4H-SiC, substitutional B on the C site paired with substitutional S on the C site (B_C–S_C), in its lowest form at each charge by DD-r2SCAN (remark: not checked against measurements) -> relaxation volume in charge state +1 with the Fermi level at the valence band maximum 14.3 Å³, relaxation volume in charge state +1 with the Fermi level at the conduction band minimum 14.8 Å³, biaxial strain coefficient of the formation energy ((001) plane, tensile strain positive) in charge state +1, Fermi energy at the valence-band maximum -426 meV/%, rate of change of the formation energy with uniaxial-stress tensile strain along [100], q = +1, Fermi energy at the valence band edge, lowest value over orientations -171 meV/%, max. dE_f/dε over orientations (uniaxial stress ∥ [100], tensile ε > 0, q = +1, EF = E_VBM) -169 meV/%
monoclinic HfO2 in P21/c, substitutional Ta on the Hf site paired with H in an interstitial position (Ta_Hf–H_i), in its lowest form at each charge by r2SCAN meta-GGA (remark: not checked against measurements) -> relaxation volume in charge state 0 -1.8 Å³, rate of change of formation energy with (001) in-plane biaxial tensile strain at charge 0 -14 meV/%, formation energy change per unit tensile strain under [100] uniaxial stress, defect charge 0 -1 meV/%